First-principles data

According to r2SCAN, the MgFe₄Rh₅(110) surface in P4/mmm, No. 123 (6.3 Å film) has a magnetization M of 1.78 μB/atom.

According to optPBE-vdW, a neutral tantalum vacancy (VTa) (site 1 of 3) in Ta₃Mo₃C₄ in P4mm, No. 99 (40-atom cell, from the pure elements) (remark: doubtful: it includes the strain energy of another functional's geometry) has a ΔE_f of 4.15 eV.

At the HSE06 level, zinc substituting for copper (ZnCu) in RuCu₃Al₈ in Pm3̄m, No. 221 (1 in 6) shows a ΔE_sub of 0.47 eV.

According to optB86b-vdW, a neutral Ge-on-Al antisite (site 1 of 3) in Al5Ge in Cmmm (36-atom cell) has an electronic DOS in a window of about ±0.4 eV centered on the Fermi energy of 0.399 states/eV per atom.